Simulation summary

[r²SCAN] Pt₃Sn₂Ge₂ (C2/m, no. 12) (remark: metallic, and in good metals electrons carry most of the heat): B/G ratio = 3.34, speed of sound (longitudinal) = 3.77 km s⁻¹, transverse speed of sound = 1.75 km s⁻¹, average sound velocity = 1.97 km s⁻¹, Debye temperature = 216 K, theoretical minimum κ_L = 0.55 W/m·K
[r²SCAN] W2Mo3 (I4/mmm) (remark: metallic, and in good metals electrons carry most of the heat): electronic heat conductivity λ_e at room temperature by the Wiedemann–Franz–Lorenz law = 130 W/m·K, B/G ratio = 2.08, speed of sound (longitudinal) = 5.89 km s⁻¹, transverse speed of sound = 3.19 km s⁻¹, average sound velocity = 3.56 km s⁻¹, Debye temperature = 423 K, theoretical minimum κ_L = 1.1 W/m·K
[r2SCAN+rVV10] Y₂SnS₄ (Fd-3m, no. 227): formation energy relative to the convex hull = 93 meV per atom, crystal binding energy relative to isolated atoms = 5.28 eV atom⁻¹, mass density = 3.71 g/cm3, ΔE_f with SOC = -1.786 eV atom⁻¹
[r²SCAN] La₃NiGe₃ (C2/m, no. 12): principal EFG component V_zz at the Ni site = -1.15 ×10²¹ V/m², EFG asymmetry parameter η at the Ni site = 0.90, absolute value of the nuclear quadrupole coupling constant of nickel = 4.52 MHz, highest NQR transition frequency for Ni = 2.55 MHz
[r²SCAN] ScPd₂Au (P4/mmm, no. 123): Sc 3d electron count per atom (filled states) = 1.7, occupied Sc 3d band center relative to the Fermi level = -3.65 eV, Pd 4d electron count per atom (filled states) = 9.3, occupied Pd 4d band center relative to the Fermi level = -3.72 eV, Au 5d electron count per atom (filled states) = 9.6, occupied Au 5d band center relative to the Fermi level = -5.62 eV
[r²SCAN] Zr5O2N5 (C2/m): volume = 12 Å3/atom
[r²SCAN] Cr₅CoIr₆ (Immm, no. 71): Bader partial charge averaged over Cr sites = 0.97 e, Bader partial charge averaged over Co sites = 0.36 e, Bader partial charge averaged over Ir sites = -0.87 e
[r2SCAN+rVV10] Rb₃AgHg₂Cl₈ (P-3m1, no. 164): formation energy relative to the convex hull = 60 meV per atom, crystal binding energy relative to isolated atoms = 2.68 eV atom⁻¹, mass density = 4.07 g/cm3, ΔE_f with SOC = -1.417 eV atom⁻¹